Calculated properties

Compound & Case & Theory & Remark & Transition level above valence band of amorphous In2O3 (+4/+3) [eV] \\
\hline
complex of one indium vacancy and 2 hydrogen atoms near the a-HfO₂/a-In₂O₃ interface & distance from interface 1 into the amorphous In₂O₃: 3.0 Å & TASK & one site in one model; one charge is only metastable; the glass itself may hold the carrier; includes a wider rearrangement of the stack; a broken-symmetry spin state; the same calculation in HSE06 missed its lab check & -0.21 \\